Mg₄Y₂C₃Se (space group P2₁/c, #14)
functional: DFT (r2SCAN)
E_form: -0.5 eV atom⁻¹

TiSbTe4 (space group C2/m)
functional: r2SCAN+rVV10
E_form: -0.4 eV atom⁻¹

Nb₄Bi₂O₁₃ (space group C2, #5)
functional: r2SCAN+rVV10
E_form: -2.5 eV atom⁻¹

Ga₃Cd₂P₃Se₂ (space group Pca2₁, #29)
functional: r2SCAN+rVV10
E_form: -0.6 eV atom⁻¹

SrRuO₅ (space group P4/mcc, #124)
functional: DFT (r2SCAN)
E_form: -1.4 eV atom⁻¹

V3Te2Se (space group Cmcm)
functional: r2SCAN+rVV10
E_form: -0.7 eV atom⁻¹

GdCu3O3 (space group P2/c)
functional: DFT (r2SCAN)
E_form: -1.6 eV atom⁻¹

BaVO(H₂PO₄)(PO₄)·H₂O (space group P2₁/c, #14)
functional: r2SCAN+U
E_form: -2.2 eV atom⁻¹

AlGeBi (space group R-3m)
functional: r2SCAN+rVV10
E_form: 0.2 eV atom⁻¹

TiSeF₈ (space group P2₁/c, #14)
functional: r2SCAN+rVV10
E_form: -2.8 eV atom⁻¹

Hg₄BiNaSe₃ (space group P-43m, #215)
functional: r2SCAN+rVV10
E_form: -0.2 eV atom⁻¹

Ru₂P₂S (space group P2₁, #4)
functional: r2SCAN+rVV10
E_form: -0.7 eV atom⁻¹

CoMn₂Ge (space group I-4m2, #119)
functional: DFT (r2SCAN)
E_form: -0.1 eV atom⁻¹

VSe (space group R-3m, #166)
functional: r2SCAN+rVV10
E_form: -0.9 eV atom⁻¹

ordered Rb₀.₂₅K₀.₅Li₀.₂₅Ge₀.₅Si₀.₅ (space group Pnma, #62)
functional: DFT (r2SCAN)
E_form: -0.2 eV atom⁻¹

Ba₅CAs₂ (space group Pnma, #62)
functional: DFT (r2SCAN)
E_form: -0.7 eV atom⁻¹

Au₂Ta (space group P4/nmm, #129), non-spin-polarized
functional: DFT (r2SCAN)
E_form: -0.1 eV atom⁻¹

CrFeTe₅ (space group P2₁/c, #14)
functional: r2SCAN+rVV10
E_form: -0.2 eV atom⁻¹

GaAuSiO₅ (space group P2/m, #10)
functional: DFT (r2SCAN)
E_form: -1.8 eV atom⁻¹

CrPt₂O₇ (space group P-1, #2)
functional: r2SCAN+rVV10
E_form: -1.0 eV atom⁻¹

CrNb₅C₅ (space group Cm, #8)
functional: DFT (r2SCAN)
E_form: -0.5 eV atom⁻¹

Hg₂Li₄O₃ (space group P4/mmm, #123)
functional: DFT (r2SCAN)
E_form: -1.4 eV atom⁻¹

ZrRhTe₄ (space group P2/c, #13)
functional: r2SCAN+rVV10
E_form: -0.7 eV atom⁻¹

Fe₆Ba₂O₁₁ (space group P321, #150)
functional: r2SCAN+U
E_form: -2.0 eV atom⁻¹

Ga₂Te (space group P-3m1, #164)
functional: r2SCAN+rVV10
E_form: -0.1 eV atom⁻¹

TaAg₂SbO₆ (space group Pmn2₁, #31)
functional: r2SCAN+rVV10
E_form: -1.7 eV atom⁻¹

SnRu₃NbSb₃ (space group R3, #146)
functional: r2SCAN+rVV10
E_form: 0.0 eV atom⁻¹

CsK2NaGe2Si2 (space group Pnma)
functional: DFT (r2SCAN)
E_form: -0.2 eV atom⁻¹

SnGaBi₂Te₆ (space group P3m1, #156)
functional: r2SCAN+rVV10
E_form: -0.2 eV atom⁻¹

ReHfBa₂N₅ (space group Cmcm, #63)
functional: DFT (r2SCAN)
E_form: -1.1 eV atom⁻¹

ReLuN₃ (space group Pnma, #62)
functional: DFT (r2SCAN)
E_form: -0.9 eV atom⁻¹

Al₃Ni₂ (space group I4/mmm, #139)
functional: DFT (r2SCAN)
E_form: -0.5 eV atom⁻¹
lab value: Al3Ni2 (δ, P-3m1): formation enthalpy = -282.6 kJ/mol